Calculated properties

Q: What does r2SCAN+rVV10 with HSE06 band edges give for Pm-3m SrTl(110) on Fddd Sc2Te3(001) (remark: this method failed a lab check: a barrier's change between two metals on one substrate)?
A: The electron barrier is 0.0893 eV and the hole barrier is 0.239 eV.

Task: estimate the r2SCAN+rVV10 result for the MoO2(100) [P2_1/c]/W2B(101) [I4/mcm] interface, lattice match 2.
Answer: work of separation 2.80 J/m², shortest distance across 1.93 Å and contact potential -0.178 eV